Simulation summary

ωB97M-V/SMD//B3LYP-D4 predicts that the aqueous cleavage of the B-N bond of B(NH2)(OH)-NHB(NH2)2 (a cluster model of boron nitride) by water (3 further explicit waters, in pure water, associative path) (remark: this method missed its lab check; in ωB97M-V/SMD it lies below a neighboring minimum, so is no barrier from that side) has a relative Gibbs energy of TS1 (B-O formation, 25 °C, separated reactants taken as zero) of 77.3 kJ/mol and a free energy of the third activated complex (H transfer) relative to the sum of the individual reactant free energies at 25 °C of 33.2 kJ/mol. DFT (r2SCAN) predicts that an aluminum-on-gallium substitution complexed with an oxygen interstitial in InGaZnO4 (IGZO) (P2/m, no. 10) (Ga and Zn ordered in rows, charge -2, C1 symmetry, local vibrational mode: the highest of 3 found about its light atoms) (remark: the structure may be metastable in r2SCAN) has a fraction of the mode's kinetic energy on one O atom 1.75 Å from the defect Al atom of 0.62, a KE(defect Al)/KE(mode) of 0.21, a KE(defect O)/KE(mode) of 0.05 and a fraction of the mode's kinetic energy on one O atom 1.85 Å from the defect Al atom of 0.05. harmonic transition-state theory on r2SCAN+rVV10//rev-vdW-DF2 gives the reaction CH3CH(CH3)OH* → CH3C(CH3)OH* + H* on Ru(0001) precovered with 4.9 C2H5 per nm² (1.02 nm² cell) (remark: the same calculation in rev-vdW-DF2 missed its lab check on clean surfaces' barriers; the layer has a lower arrangement that the search missed; the search may have missed a lower arrangement of the layer; may be too fast, as any rise to the separated fragments isn't counted) a log10 of the forward rate constant in s⁻¹ at 200 °C of -1.8, a log10 of the forward rate constant in s⁻¹ at 300 °C of 0.7, a log10 of the forward rate constant in s⁻¹ at 400 °C of 2.4 and a base-10 logarithm of the reaction probability per incident gas molecule at 300 °C, if not blocked by the layer of -10.1. binary-encounter-Bethe (BEB) theory on G0W0 levels//ωB97X-D3(BJ) gives gaseous SiO(OH)2 (name: dihydroxooxosilicon) (remark: not checked against measurements) an electron-impact total ionization cross section (TICS) at 100 eV of 8.06 Å², an electron-impact total ionization cross section (TICS) at 200 eV of 6.83 Å², an electron-impact total ionization cross section (TICS) at 500 eV of 4.23 Å² and an electron-impact total ionization cross section (TICS) at 1000 eV of 2.61 Å².